DFT results

ordered BeCdS0.5Te1.5 (P-4m2, no. 115), on the lattice of Be2Zn2STe3 by DD-RSH-CAM → calculated band gap 2.07 eV